Computed values

| Crystal | Space group | Functional | Calculated E_gap with SO coupling [eV] |
|---|---|---|---|
| NiTaTe2 | Pmna, #53 | HSE06 | 0.00 |
| Al9Ir3La2 | Cmcm, #63 | r2SCAN | 0.00 |